At the r²SCAN+rVV10 level, MoF6 adsorbed on a full inhibitor layer of butylphosphonic acid (bound by BuPO3H2 → PC4H10O3* + ½ H2; 5.4 per nm²), less one molecule per cell, on bare (110) face of tungsten (1.48 nm² cell) (remark: not checked against measurements; the reference layer relaxed to a lower form) shows a molecular adsorption energy (negative if bound) of -3.85 eV.
At the r²SCAN+rVV10 level, tris(methylcyclopentadienyl)yttrium adsorbed on a full inhibitor layer of aniline (bound by aniline + OH* → C6H6N* + H2O; 4.2 per nm²) on non-crystalline HfO2 with 6.7 surface OH groups per square nanometer (1.19 nm² cell) (remark: not checked against measurements; one patch of a glass that a learned potential made) shows a molecular adsorption energy (negative if bound) of -0.87 eV.